First-principles data

When Se4Sn2Sr (space group Cmcm, orthorhombic) is calculated with r2SCAN+rVV10, the imaginary part of the dielectric constant due to interband transitions at 0.5 eV is 22, the imaginary part of the dielectric constant due to interband transitions at 0.75 eV is 14, the imaginary part of the dielectric constant due to interband transitions at 1 eV is 7.7, the imaginary part of the dielectric constant due to interband transitions at 1.25 eV is 3.5, the imaginary part of the dielectric constant due to interband transitions at 1.5 eV is 2.9 and the imaginary part of the dielectric constant due to interband transitions at 2 eV is 5.4.
We ran DFT-r2SCAN on Ge2SrZn2 (space group I4/mmm, tetragonal) and found that its imaginary part of the dielectric constant due to interband transitions at 3 eV is 20 and its imaginary part of the dielectric constant due to interband transitions at 5 eV is 7.3.
We ran DFT-r2SCAN on La2RhCu3As4 (space group P-4m2) and found that its imaginary part of the dielectric constant due to interband transitions at 0.5 eV is 60, its imaginary part of the dielectric constant due to interband transitions at 0.75 eV is 37, its imaginary part of the dielectric constant due to interband transitions at 1 eV is 20, its imaginary part of the dielectric constant due to interband transitions at 1.25 eV is 18, its imaginary part of the dielectric constant due to interband transitions at 1.5 eV is 16 and its imaginary part of the dielectric constant due to interband transitions at 2 eV is 17.
We ran DFT-r2SCAN on CaLaPt10 (space group Pmmm, orthorhombic) and found that its imaginary part of the dielectric constant due to interband transitions at 3 eV is 13 and its imaginary part of the dielectric constant due to interband transitions at 5 eV is 6.5.
We ran DFT-r2SCAN on Ge2LaYZn2 (space group P63/mmc, hexagonal) and found that its imaginary part of the dielectric constant due to interband transitions at 0.5 eV is 13, its imaginary part of the dielectric constant due to interband transitions at 0.75 eV is 44, its imaginary part of the dielectric constant due to interband transitions at 1 eV is 13, its imaginary part of the dielectric constant due to interband transitions at 1.25 eV is 11, its imaginary part of the dielectric constant due to interband transitions at 1.5 eV is 20 and its imaginary part of the dielectric constant due to interband transitions at 2 eV is 24.
We ran DFT-r2SCAN on Sr3Cu4 (space group Cmcm) and found that its imaginary part of the dielectric constant due to interband transitions at 3 eV is 5.3 and its imaginary part of the dielectric constant due to interband transitions at 5 eV is 3.0.
When AgCu3Y2 (space group P4mm, tetragonal) is calculated with DFT-r2SCAN, the imaginary part of the dielectric constant due to interband transitions at 0.5 eV is 17, the imaginary part of the dielectric constant due to interband transitions at 0.75 eV is 10, the imaginary part of the dielectric constant due to interband transitions at 1 eV is 14, the imaginary part of the dielectric constant due to interband transitions at 1.25 eV is 23, the imaginary part of the dielectric constant due to interband transitions at 1.5 eV is 17 and the imaginary part of the dielectric constant due to interband transitions at 2 eV is 17.
We ran DFT-r2SCAN on CuGa2Pd (space group P4/mmm, tetragonal) and found that its imaginary part of the dielectric constant due to interband transitions at 0.5 eV is 35, its imaginary part of the dielectric constant due to interband transitions at 0.75 eV is 35, its imaginary part of the dielectric constant due to interband transitions at 1 eV is 49, its imaginary part of the dielectric constant due to interband transitions at 1.25 eV is 35, its imaginary part of the dielectric constant due to interband transitions at 1.5 eV is 27 and its imaginary part of the dielectric constant due to interband transitions at 2 eV is 18.
When Ca3Ag3Zn2 (space group Cmcm) is calculated with DFT-r2SCAN, the imaginary part of the dielectric constant due to interband transitions at 0.5 eV is 113, the imaginary part of the dielectric constant due to interband transitions at 0.75 eV is 58, the imaginary part of the dielectric constant due to interband transitions at 1 eV is 39, the imaginary part of the dielectric constant due to interband transitions at 1.25 eV is 27, the imaginary part of the dielectric constant due to interband transitions at 1.5 eV is 19 and the imaginary part of the dielectric constant due to interband transitions at 2 eV is 11.
When Pd15Y4Zr (space group P4/mmm, tetragonal) is calculated with DFT-r2SCAN, the imaginary part of the dielectric constant due to interband transitions at 0.5 eV is 13, the imaginary part of the dielectric constant due to interband transitions at 0.75 eV is 3.6, the imaginary part of the dielectric constant due to interband transitions at 1 eV is 4.6, the imaginary part of the dielectric constant due to interband transitions at 1.25 eV is 8.0, the imaginary part of the dielectric constant due to interband transitions at 1.5 eV is 6.5 and the imaginary part of the dielectric constant due to interband transitions at 2 eV is 22.
When Ir6MnW (space group P4/mmm, tetragonal) is calculated with DFT-r2SCAN, the imaginary part of the dielectric constant due to interband transitions at 0.5 eV is 85, the imaginary part of the dielectric constant due to interband transitions at 0.75 eV is 57, the imaginary part of the dielectric constant due to interband transitions at 1 eV is 41, the imaginary part of the dielectric constant due to interband transitions at 1.25 eV is 43, the imaginary part of the dielectric constant due to interband transitions at 1.5 eV is 37 and the imaginary part of the dielectric constant due to interband transitions at 2 eV is 46.
When AuGaMgPd (space group Pmmm, orthorhombic) is calculated with DFT-r2SCAN, the imaginary part of the dielectric constant due to interband transitions at 0.5 eV is 45, the imaginary part of the dielectric constant due to interband transitions at 0.75 eV is 17, the imaginary part of the dielectric constant due to interband transitions at 1 eV is 10, the imaginary part of the dielectric constant due to interband transitions at 1.25 eV is 10, the imaginary part of the dielectric constant due to interband transitions at 1.5 eV is 13 and the imaginary part of the dielectric constant due to interband transitions at 2 eV is 11.